DFT results

crystal; symmetry; method; remark; energy of formation [eV per atom]
Mn5Ge3; I4/mcm; r2SCAN; doubtful: the reference from which the result counts may be unsound; -0.17
yttrium cobalt phosphide YCo2P2; P4/nmm; r2SCAN; -; -1.02